Compound & Space group & System & Functional & Energy relative to the unstrained cell [meV/atom] & Mean in-plane stress, positive in tension [GPa] \\
\hline
ordered Mo$_{0.5}$W$_{0.5}$O$_{3}$ & P4mm, tetragonal & biaxial ε$_{∥}$ = +1.5%, (001) plane & PET-MAD-S 1.6 (machine-learned potential) & 7.209 & 5.479 \\